| compound | symmetry | theory | result |
|---|---|---|---|
| SrMnO4 | #14 | r2SCAN+U | arithmetic mean of the phonon frequencies 361 cm-1; θ_D (from mean phonon frequency) 692 K; max. phononic bandgap width 386 cm-1; vibrational zero-point energy 67.1 meV per atom; specific heat c_v at 298 K 0.550 J/g·K |
| IrBiP | P21/c | r2SCAN | first moment of the normalized iridium partial phonon density of states 146 cm-1; first moment of the normalized bismuth partial phonon density of states 114 cm-1; first moment of the normalized phosphorus partial phonon density of states 340 cm-1 |
| In3AsTe3 | #8 | r2SCAN+rVV10 | arithmetic mean of the phonon frequencies 116 cm-1; θ_D (from mean phonon frequency) 222 K; max. phononic bandgap width 13 cm-1; vibrational zero-point energy 21.5 meV per atom; specific heat c_v at 298 K 0.211 J/g·K |
| Mg30MnFeO32 | #47 | r2SCAN+U | first moment of the normalized magnesium partial phonon density of states 348 cm-1; first moment of the normalized manganese partial phonon density of states 225 cm-1; first moment of the normalized iron partial phonon density of states 229 cm-1; first moment of the normalized oxygen partial phonon density of states 444 cm-1 |
| BaTm2Se4 | #62 | r2SCAN+rVV10 | first moment of the normalized barium partial phonon density of states 91 cm-1; first moment of the normalized thulium partial phonon density of states 102 cm-1; first moment of the normalized selenium partial phonon density of states 139 cm-1 |
| BaLa2S4 | #62 | r2SCAN+rVV10 | first moment of the normalized barium partial phonon density of states 89 cm-1; first moment of the normalized lanthanum partial phonon density of states 112 cm-1; first moment of the normalized sulfur partial phonon density of states 204 cm-1 |
| CaScO(BO3) | Pnma | r2SCAN | first moment of the normalized calcium partial phonon density of states 235 cm-1; first moment of the normalized scandium partial phonon density of states 273 cm-1; first moment of the normalized boron partial phonon density of states 897 cm-1; first moment of the normalized oxygen partial phonon density of states 469 cm-1 |
| TeS | P1 | r2SCAN+rVV10 | first moment of the normalized tellurium partial phonon density of states 94 cm-1; first moment of the normalized sulfur partial phonon density of states 215 cm-1 |
| CaPdVO5 | #2 | r2SCAN | arithmetic mean of the phonon frequencies 364 cm-1; θ_D (from mean phonon frequency) 699 K; max. phononic bandgap width 21 cm-1; vibrational zero-point energy 67.8 meV per atom; specific heat c_v at 298 K 0.546 J/g·K |
| BaLa2Se4 | #63 | r2SCAN+rVV10 | first moment of the normalized barium partial phonon density of states 80 cm-1; first moment of the normalized lanthanum partial phonon density of states 109 cm-1; first moment of the normalized selenium partial phonon density of states 120 cm-1 |
| Ca4P6N12S | #217 | r2SCAN | first moment of the normalized calcium partial phonon density of states 207 cm-1; first moment of the normalized phosphorus partial phonon density of states 588 cm-1; first moment of the normalized nitrogen partial phonon density of states 642 cm-1; first moment of the normalized sulfur partial phonon density of states 212 cm-1 |
| Cu2HgSiTe2Se2 | #5 | r2SCAN+rVV10 | arithmetic mean of the phonon frequencies 147 cm-1; θ_D (from mean phonon frequency) 283 K; max. phononic bandgap width 140 cm-1; vibrational zero-point energy 27.4 meV per atom; specific heat c_v at 298 K 0.245 J/g·K |
| AgBi3S5 | #12 | r2SCAN | first moment of the normalized silver partial phonon density of states 59 cm-1; first moment of the normalized bismuth partial phonon density of states 74 cm-1; first moment of the normalized sulfur partial phonon density of states 196 cm-1 |
| CeHf7O16 | P-1 | r2SCAN | first moment of the normalized cerium partial phonon density of states 183 cm-1; first moment of the normalized hafnium partial phonon density of states 164 cm-1; first moment of the normalized oxygen partial phonon density of states 449 cm-1 |
| In2SnSiP4 | #42 | r2SCAN | first moment of the normalized indium partial phonon density of states 110 cm-1; first moment of the normalized tin partial phonon density of states 100 cm-1; first moment of the normalized silicon partial phonon density of states 340 cm-1; first moment of the normalized phosphorus partial phonon density of states 275 cm-1 |
| C18H16MnN5O4 | P-1 | r2SCAN+rVV10 | first moment of the normalized manganese partial phonon density of states 269 cm-1; first moment of the normalized carbon partial phonon density of states 865 cm-1; first moment of the normalized oxygen partial phonon density of states 543 cm-1; first moment of the normalized nitrogen partial phonon density of states 668 cm-1; first moment of the normalized hydrogen partial phonon density of states 1689 cm-1 |